Calculated properties

Task: estimate the r2SCAN result for Be-substituted AlSb (F-43m, Al-site dopant fraction 6.25%, dopant concentration 1.1×10²¹ cm⁻³) (ordered array of charge-neutral dopants, undoped lattice constants from r2SCAN+rVV10) (remark: the same calculation in HSE06 missed its lab check).
Answer: spin-orbit correction to the optical mass of the rigid-band host at equal hole concentration 28 %

Q: What does r2SCAN give for magnesium-doped InSb (F-43m) with a dopant concentration of 9.0×10²⁰ atoms/cm³ (6.25% of the indium replaced) (ordered array of charge-neutral dopants, undoped lattice constants from r2SCAN+rVV10) (remark: the same calculation in HSE06 missed its lab check)?
A: The spin-orbit correction to the optical mass of the rigid-band host at equal hole concentration is 28 %.

Task: estimate the r2SCAN result for MgZnO2 (Pmc21) with In on 6.25% of the Mg sites (1.3×10²¹ cm⁻³) (ordered alloy, periodic array of neutral dopants, at the undoped r2SCAN lattice) (remark: the same calculation in HSE06 missed its lab check).
Answer: change in optical m* on switching on spin-orbit coupling for the pristine host in the rigid-band approximation (RBA) at the same n-type carrier density 0.0 %

Q: What does r2SCAN give for W-doped rutile GeO₂ (P42/mnm) with 4.17% of the Ge sites substituted (1.5×10²¹ cm⁻³) (periodic array of neutral dopants, at the undoped r2SCAN lattice, site symmetry mmm) (remark: the same calculation in HSE06 missed its lab check; another form is close in energy, and other methods may prefer it; dopant states pin the Fermi level, so the carrier count is an estimate)?
A: The change in optical m* on switching on spin-orbit coupling for the pristine host in the rigid-band approximation (RBA) at the same n-type carrier density is 0.0 %.

Q: What does r2SCAN give for phosphorus-doped CdTe (F-43m) with a dopant concentration of 4.5×10²⁰ atoms/cm³ (3.12% of the tellurium replaced) (ordered array of charge-neutral dopants, undoped lattice constants from r2SCAN+rVV10) (remark: the same calculation in HSE06 missed its lab check)?
A: The spin-orbit correction to the optical mass of the rigid-band host at equal hole concentration is 8 %.

Task: estimate the r2SCAN result for ZnSe (F-43m) with In on 1.56% of the Zn sites (3.4×10²⁰ cm⁻³) (periodic array of neutral dopants, at the undoped r2SCAN lattice) (remark: the same calculation in HSE06 missed its lab check).
Answer: change in optical m* on switching on spin-orbit coupling for the pristine host in the rigid-band approximation (RBA) at the same n-type carrier density 0.0 %

Task: estimate the r²SCAN on r²SCAN+rVV10 geometries result for I-doped 2H-WS₂ (P63/mmc, 6.25% of S sites substituted, 2.3×10²¹ cm⁻³) (neutral impurities arranged periodically in the bulk layered host, at the pure host's r2SCAN+rVV10 lattice constants) (remark: the same calculation in HSE06 missed its lab check).
Answer: change in optical m* on switching on spin-orbit coupling for the pristine host in the rigid-band approximation (RBA) at the same n-type carrier density 14 %

Q: What does r2SCAN give for beryllium-doped AlAs (F-43m) with a dopant concentration of 6.8×10²⁰ atoms/cm³ (3.12% of the aluminum replaced) (periodic dopants in the neutral charge state, lattice vectors of the r2SCAN-relaxed undoped host) (remark: the same calculation in HSE06 missed its lab check)?
A: The spin-orbit correction to the optical mass of the rigid-band host at equal hole concentration is 25 %.